formula  space group  method  result
GdFeSi₂  Cmcm, orthorhombic  r²SCAN  mass density 6.59 g/cm³; energy above the convex hull of competing phases 15 meV atom⁻¹; cohesive energy per atom 5.09 eV atom⁻¹; Fermi-level density of states 0.31 per eV per atom
Mg4H(BH4)7  C2  r²SCAN  mass density 0.56 g/cm³; energy above the convex hull of competing phases 5 meV atom⁻¹; cohesive energy per atom 3.20 eV atom⁻¹